compound  symmetry  system  method  remark  result
SrCa2Ir  Cmcm  neutral Sr-on-Ca antisite, 24-atom cell  SOGGA11  -  density of states N(E) averaged over approximately E_F ± 0.4 eV 0.536 states/eV per atom
Ir2Si  Pnma, no. 62  Cu_Si defect, with 12.5% copper  GGA-PBEsol  -  density of states N(E) averaged over approximately E_F ± 0.4 eV 0.532 states/eV per atom
Ir2RhW  Amm2, no. 38  -  GGA-PBEsol  -  density of states N(E) averaged over approximately E_F ± 0.4 eV 0.608 states/eV per atom
Ga2Ir2La  I4/mmm, no. 139  Va_Ga^0 defect, 25-site supercell  HSE12s  -  density of states N(E) averaged over approximately E_F ± 0.4 eV 0.421 states/eV per atom
1T-niobium(IV) telluride  P-3m1, no. 164  Ti_Nb defect, 1 in every 9 substituted  r²SCAN+D3(BJ)  -  density of states N(E) averaged over approximately E_F ± 0.4 eV 0.575 states/eV per atom
monoclinic C5V6  C2/m, no. 12  Va_C^0 defect (site 1 of 3), 33-site supercell  r²SCAN  -  density of states N(E) averaged over approximately E_F ± 0.4 eV 0.490 states/eV per atom
GaGe2MgSr  I-4m2, no. 119  -  r²SCAN  -  density of states N(E) averaged over approximately E_F ± 0.4 eV 0.315 states/eV per atom
MgNY3  Pm-3m, no. 221  Mg_Y^0 defect, 40-site supercell  HSE  -  density of states N(E) averaged over approximately E_F ± 0.4 eV 0.552 states/eV per atom
MgRhRuZr  P4mm, no. 99  -  GGA-PBEsol  -  density of states N(E) averaged over approximately E_F ± 0.4 eV 0.491 states/eV per atom
Al2Zn13  R-3m, no. 166  H_i^0 defect, 30-site supercell  HISS  -  density of states N(E) averaged over approximately E_F ± 0.4 eV 0.206 states/eV per atom
Ge3Te4  R-3m, no. 166  Pb_Ge defect (site 1 of 2), 1 in every 12 substituted  HISS  -  density of states N(E) averaged over approximately E_F ± 0.4 eV 0.441 states/eV per atom
Fe2Pt9Sc  P4/mmm, no. 123  Co_Pt defect (site 4 of 4), with 11.1% cobalt  HSE12  not the ground state  density of states N(E) averaged over approximately E_F ± 0.4 eV 0.230 states/eV per atom; electron spin polarization in an energy window around E_F -17.00 %; total spin moment m_s of the cell 12.73 μ_B; largest on-site spin moment 3.952 μ_B